Calculated properties

orthorhombic Ni3MnTi2Sb3 [No. 38]; DFT-r2SCAN (remark: the magnetic order is undecided); maximum magnetic moment on an individual atom: 3.95 μ_B; saturation magnetization: 0.00 T; abs(P(EF)): 0.00 %; magnetic energy difference ΔE = E_other − EFM (lowest-energy other order): 0.0 meV per magnetic atom
orthorhombic Al2MgS4 [No. 74]; DFT-PBEsol; magnetic moment per atom: 0.00 μ_B/atom
monoclinic InTl2 [No. 11]; r2SCAN, intrinsic part, bands filled at 300 K; SHC for spin along the spin-current direction (r2SCAN): 122 ħ/e S/cm; r2SCAN SHC: -734 ħ/e S/cm
monoclinic PtNiO3 [No. 12]; r2SCAN+U; maximum magnetic moment on an individual atom: 1.70 μ_B; saturation magnetization: 0.00 T; magnetic energy difference ΔE = E_other − EFM (lowest-energy other order): -19 meV per magnetic atom
hexagonal Be2Ir3Dy [No. 191]; DFT-r2SCAN; heat of formation: -0.73 eV per atom
K2ZnGeSe4 [I-42m]; DFT-r2SCAN; high-frequency dielectric constant ε∞ (r2SCAN): 5.13
defect chalcopyrite Ga2ZnSe4; TASK; theoretical min. direct gap minus Eg (TASK mGGA): 0.00 eV
TiAl3 [I4/mmm]; DFT-r2SCAN; λ⟨ω²⟩ (r2SCAN, with any SOC correction): 158 meV²; ω_log (r2SCAN, with any SOC correction): 30.5 meV
rhombohedral ordered CdTe0.75S0.25 [No. 160], (11-20) surface plane; DFT-r2SCAN; ionization potential: 5.63 eV
cubic Ni2FeMo3C [No. 227]; DFT-r2SCAN; calculated density: 9.25 g/cm3; energy relative to competing phases: 54 meV/atom; atomisation energy per atom: 5.55 eV per atom; density of states at the Fermi level: 0.84 per eV per atom
trigonal AlInAgCsTe4 [No. 144], temperature: 300; Boltzmann equation in PET-MAD, on a structure that the potential relaxed and DFT didn't; relative coherence contribution to the lattice thermal conductivity at room temperature (BTE, machine-learned potential): 21.00 %; MLIP-BTE ratio of four-phonon to total scattering for heat-conducting modes at room temperature: 10.0 %; MFP below which phonons contribute 50% of κ_lat at room temperature (ML potential, BTE): 44.0 nm; a-axis lattice thermal conductivity at room temperature (BTE, machine-learned potential): 0.60 W/mK; phononic thermal conductivity κph parallel to the crystallographic b axis at room temperature from the BTE with a machine learning potential (MLP): 0.60 W/mK; lattice thermal conductivity along [001] at room temperature obtained by solving the BTE with MLIP force constants: 0.62 W/mK
orthorhombic Ni2Nb5B5 [No. 63]; DFT-r2SCAN; calculated density: 7.88 g/cm3; energy relative to competing phases: 23 meV/atom; atomisation energy per atom: 6.75 eV per atom; density of states at the Fermi level: 0.43 per eV per atom
monoclinic Ge4Mo3N9 [No. 6]; DFT-r2SCAN; calculated density: 6.43 g/cm3; energy relative to competing phases: 42 meV/atom; atomisation energy per atom: 5.06 eV per atom; density of states at the Fermi level: 0.06 per eV per atom
orthorhombic Ga4CoMg [No. 51]; DFT-r2SCAN; heat of formation: -0.17 eV per atom
rhombohedral TiCoO3 [No. 161]; DFT-HSE06; theoretical band-gap energy: 3.30 eV [expt.: TiCoO3 (R-3): band gap = 2.2 eV]
monoclinic AlGaHgGeP4 [No. 4], (10-1) surface plane; DFT-r2SCAN; specific surface energy: 0.64 J/m²
monoclinic Ir2SrO6 [No. 12]; DFT-r2SCAN; cell volume per atom: 14.1 Å3/atom
Nb5BeZn2 [I4/mcm], spin-orbit: if heavy; linear response in r2SCAN; λ: 0.65
orthorhombic V3BN [No. 63]; DFT-r2SCAN; calculated density: 6.02 g/cm3; energy relative to competing phases: 26 meV/atom; atomisation energy per atom: 6.00 eV per atom; density of states at the Fermi level: 0.48 per eV per atom
tetragonal Be2Ni2Si [No. 116]; DFT-r2SCAN; calculated density: 5.18 g/cm3; atomisation energy per atom: 4.46 eV per atom; density of states at the Fermi level: 0.177 per eV per atom
rhombohedral Lu4CON2 [No. 166]; DFT-r2SCAN; cell volume per atom: 13.8 Å3/atom
orthorhombic MgSiN2 [No. 26]; DFT-r2SCAN; heat of formation: -1.30 eV per atom
tetragonal VTaTiO6 [No. 109]; r2SCAN+U (remark: the magnetic order is undecided); magnetic moment per atom: 0.22 μ_B/atom
LiMg2GeP3 [Cc]; DFT-r2SCAN; calculated density: 2.55 g/cm3; energy relative to competing phases: 69 meV/atom; atomisation energy per atom: 3.27 eV per atom